Computed values

rev-vdW-DF2 run on Langmuir–Hinshelwood step RuOF4* + Al* → RuOF3* + AlF* on the (0001) surface of Ru precovered with 13.8 Al per nm², 1.02 nm² cell (remark: this method missed its lab check on clean surfaces' barriers; the barrier may be too high, as the path starts above the reactants' lowest state; the barrier may be too low, as DFT didn't follow the whole path; the clean surface was searched harder than the layer) finished: change in transition-state energy from the clean surface, with both energies relative to the gas = -0.62 eV